First-principles data

PBE predicts that the (110) surface of cobalt metal (Co) (space group #225) (thickness t = 5.0 Å) has a density of states N(E) averaged over approximately EF ± 0.2 eV of 1.228 states/eV per atom, a spin polarization P close to the Fermi level of -72.01 % and a maximum atom-resolved spin moment of 1.817 Bohr magnetons.

PBEsol predicts that a (100) thin film of SnGe (roughly 11 Å in thickness, outermost Sn sites occupied by Pb) has a density of states N(E) averaged over approximately EF ± 0.2 eV of 0.394 states/eV per atom.